Calculated properties

With DFT-HSE06, we obtain for the (001) surface of Pr3NbO7 [Cmcm] (ending in half a plane of PrNb over 2 O, from the bulk band edges) (remark: 4f levels left out) an EA of 1.94 eV.